Within HSE06, an In2La4O(100) slab (I4/mmm, tetragonal) (9.8 Å thick film) is found to have an electron work function of 2.6 eV. Within r2SCAN, a NbCaO4(110) slab (P-1, triclinic) (11.2 Å thick film) is found to have a conduction band minimum below the vacuum level of 2.8 eV. A tin-for-indium substitution (SnIn) in InZr2N MAX phase (1 out of 8) was studied in HSE06, where its electronic density of states near the Fermi level (within about 0.4 eV) equals 0.324 states/eV per atom. Within r2SCAN, RuO2 (P4_2/mnm, tetragonal) is found to have an electronic density of states near the Fermi level (within about 0.4 eV) of 0.611 states/eV per atom. The (11-20) surface of ScIn2N3 (P3m1) (3.5 Å film) was studied in PBEsol, where its ionisation energy equals 4.5 eV. Lu substituting for Ba in Ba2LaRuO6 (P-1) (25% Lu) was studied in r2SCAN (remark: not the ground state; doubtful: differences from other cells or methods may come from unequal k-meshes, smearings or other settings), where its largest single-site spin moment (m_max) equals 1.715 μB. Experimentally, bulk Tl3Ca (Pm-3m) has a band gap of 0 eV (a metal, no gap). Within LDA, a Tl3Ca(111) slab (Pm-3m, cubic) (16.5 Å thick film) is found to have a theoretical energy band gap of 0.0 eV. The (11-20) surface of In2Al3P5 (R3m) (8.0 Å film) was studied in PBEsol, where its theoretical minimum vertical band gap equals 1.525 eV. Within PBEsol, a neutral C interstitial in MgAu6Zn5 (C2/m) (24-atom cell, from the pure elements) is found to have an E_f of 3.8 eV. Within mBEEF, a lithium-for-silver substitution (LiAg) in SnAgPt6 (P4/mmm, tetragonal) (1 out of 4) is found to have an electronic density of states near the Fermi level (within about 0.4 eV) of 0.783 states/eV per atom. Within MACE-MPA-0 (machine-learned potential), MgCu2SiS2Te2 (Fmm2) is found to have a formation energy of -0.5 eV atom⁻¹. a Ti3Zr3SiAs2(10-10) slab (P-62m, hexagonal) (17.9 Å thick film) was studied in HSE06, where its electron work function equals 3.6 eV. Co2CdF6 (P-31m, trigonal) was studied in PBEsol+DMFT, where its largest screened d-shell local moment in the paramagnetic phase equals 2.928 μB and its largest instantaneous d-shell moment m_inst equals 2.940 μB. Within PBEsol, NiPtCo2 (I4/mmm, tetragonal) is found to have a magnetic moment per atom of 1.1 Bohr magnetons per atom. Within r²SCAN+SOC, an ordered Ag3In0.5Al0.5(11-20) slab (R-3, rhombohedral) (7.6 Å thick film) is found to have an electronic density of states near the Fermi level (within about 0.2 eV) of 0.328 states/eV per atom. Within MN15, Sn2Pb8Se6Te3S (Pm, monoclinic) (remark: doubtful: it includes the strain energy of another functional's geometry) is found to have a ΔH_mix relative to Pb4SnSe3Te2 (R3m) and Pb4SnSe3S2 (R3m) of 6.961 meV atom⁻¹.